Computed values

crystal & system & method & remark & gas-phase electronic part of the Gibbs energy barrier at 25 °C [kJ/mol] & continuum solvation part of the Gibbs energy barrier at 25 °C [kJ/mol] & zero-point part of the Gibbs energy barrier at 25 °C [kJ/mol] & thermal enthalpy part of the Gibbs energy barrier at 25 °C [kJ/mol] & entropic (-TΔS) part of the Gibbs energy barrier at 25 °C [kJ/mol] \\
\hline
the aqueous cleavage of the Si-As bond of Si(OH)3-AsH2 (a cluster model of arsenic-doped silicon) by water & 3 further explicit waters, in pure water, associative path & ωB97M-V/SMD//B3LYP-D4 & this method missed its lab check & 71.3 & -33.6 & -2.1 & 2.9 & 34.4 \\